- monoclinic Ga12TeSe5S4 (P2/m, #10): vdW-DF2 (remark: doubtful: it includes the strain energy of another functional's geometry) formation energy from the elements -0.26 eV atom⁻¹
- monoclinic Sc5Y2N7 (C2/m, #12): LDA (remark: doubtful: it includes the strain energy of another functional's geometry) formation energy from the elements -2.27 eV atom⁻¹
- trigonal FeRaLiF6 (P312, #149): r²SCAN formation energy from the elements -3.26 eV atom⁻¹
- rhombohedral ZrIn3Y3Te8 (R-3m, #166): LDA (remark: doubtful: it includes the strain energy of another functional's geometry) formation energy from the elements -0.90 eV atom⁻¹
- monoclinic ordered Ga2Se1.5Te1.5 (Cm, #8): HSE06 formation energy from the elements -0.54 eV atom⁻¹
- tetragonal Al2CuNiLa (P4/nmm, #129): HSE06 (remark: doubtful: it includes the strain energy of another functional's geometry) formation energy from the elements -0.48 eV atom⁻¹
- Al5AsSe4 (Immm): r²SCAN formation energy from the elements -0.45 eV atom⁻¹
- tetragonal Co4W2Nb5Ti (I4/mmm, #139): HSE06 (remark: doubtful: it includes the strain energy of another functional's geometry) formation energy from the elements -0.21 eV atom⁻¹
- MgCu2SiTe4 (Pmn21): PBEsol formation energy from the elements -0.23 eV atom⁻¹
- Ca2Mg3Ga (R-3m): OFR2 formation energy from the elements -0.21 eV atom⁻¹
- CsRbNaAs (P63mc): r²SCAN+D3(BJ) (remark: doubtful: it includes the strain energy of another functional's geometry) formation energy from the elements -0.47 eV atom⁻¹
- scheelite-type CaMoO4 (I41/a): r²SCAN formation energy from the elements -2.76 eV atom⁻¹; vs experimental value: formation enthalpy = -1541.4 kJ/mol (single crystal, 298 K)
- tetragonal Al2SiTe (I-42d, #122): HSE06 formation energy from the elements -0.22 eV atom⁻¹
- tetragonal Cu4Pd5 (I4/mmm, #139): PBEsol formation energy from the elements -0.07 eV atom⁻¹
- tetragonal CoTi4Ge3 (I4/mcm, #140): r²SCAN formation energy from the elements -0.59 eV atom⁻¹
- monoclinic scandium niobate (C2/c, #15): MACE-MPA-0 (machine-learned potential) formation energy from the elements -3.14 eV atom⁻¹
- Hf3GaN2 (P63/mmc): PBEsol formation energy from the elements -1.43 eV atom⁻¹
- tetragonal CoCr2 (I4/mmm, #139): HSE06 (remark: doubtful: it includes the strain energy of another functional's geometry) formation energy from the elements 1.11 eV atom⁻¹
- monoclinic SnHgAg2S2Se2 (C2, #5): TPSS (remark: doubtful: it includes the strain energy of another functional's geometry) formation energy from the elements -0.18 eV atom⁻¹
- rhombohedral GaInAg2Y4 (R-3m, #166): r²SCAN formation energy from the elements -0.53 eV atom⁻¹
- Zr3O2 (R-3c): PBEsol formation energy from the elements -2.26 eV atom⁻¹
- Ta3TiVC5 (I4mm): PBEsol formation energy from the elements -0.70 eV atom⁻¹
- tetragonal GaZrSe (P4/nmm, #129): LDA (remark: doubtful: it includes the strain energy of another functional's geometry) formation energy from the elements -1.04 eV atom⁻¹
- orthorhombic Zn8Au3AgZr4 (Imm2, #44): HSE06 formation energy from the elements -0.35 eV atom⁻¹